Calculated properties

formula	symmetry	case	functional	remark	E<sub>surf</sub> [J/m²]	experiment
wurtzite MgO	-	(11-20) surface plane, 9.9 Å thick	rigid-ion Morse (force field)	-	1.28	MgO (Fm-3m): mean surface energy = 1.2 J/m² (298 K)
Pt6STe5	Cm	(010) surface, 5.8 Å film	PET-MAD-S 1.6 (machine-learned potential)	-	1.02	-
PtIrGeSi	P2<sub>1</sub>/m, #11	(010) surface plane, 3.6 Å thick	PET-OMat-S (machine-learned potential)	-	1.07	-
osbornite (TiN)	-	(001) surface plane, 4.2 Å thick	r2SCAN meta-GGA	doubtful: it includes the strain energy of another functional's geometry	1.51	-
Ni2Ag3	C2/m	(100) surface, 7.6 Å film	revPBE	doubtful: it includes the strain energy of another functional's geometry	0.94	-
MoW<sub>2</sub>Si<sub>6</sub>	C2/m, #12	(100) surface plane, 11.8 Å thick	PET-MAD-S 1.6 (machine-learned potential)	-	2.51	-
NiCoSi<sub>4</sub>	R-3m, #166	(11-20) surface plane, 5.7 Å thick	PET-OMat-S (machine-learned potential)	-	1.52	-
Hg<sub>3</sub>S<sub>2</sub>Te	P3m1, #156	(11-20) surface plane, 6.4 Å thick	PET-OMAD-S+D3(BJ) (machine-learned potential)	-	0.40	-